Within DFT (r2SCAN), hexagonal Ni2Ga (P63/mmc) is found to have a density of 9.05 g/cm³, an energy above competing phases of 32 meV/atom, a cohesive energy of 4.35 eV/atom and a states at Fermi level of 0.39 per eV per atom.
monoclinic Mo2RuP (C2/m) was studied in DFT (r2SCAN), where its density equals 9.58 g/cm³, its energy above competing phases equals 86 meV/atom, its cohesive energy equals 5.57 eV/atom and its states at Fermi level equals 0.70 per eV per atom.
Within r²SCAN+rVV10, tetragonal NaMg4P3 (P4/mmm) is found to have a density of 1.98 g/cm³, an energy above competing phases of 124 meV/atom and a cohesive energy of 3.05 eV/atom.
HgPb4 (R-3m) was studied in DFT (r2SCAN), where its density equals 11.40 g/cm³, its energy above competing phases equals 12 meV/atom, its cohesive energy equals 2.33 eV/atom and its states at Fermi level equals 0.50 per eV per atom. Experimentally, Hg0.2Pb0.8 (fcc solid solution, Fm-3m) has a density of 11.8 g/cm³ (X-ray density).